Formula  Space group  System  Theory  Result
Fe13Ga3  Pm-3m, cubic  double counting: fixed, bands: r2scan, kelvin: 600  r2SCAN+DMFT at 600 K with a fixed double counting, paramagnetic  paramagnet's gap by DMFT 0.0 eV; paramagnet's largest lasting local moment along one axis by DMFT 2.42 μB; largest instantaneous local moment along one axis by DMFT 2.68 μB
Tl6TeO12  R-3  -  r2SCAN meta-GGA  magnetic moment 0.00 μB/atom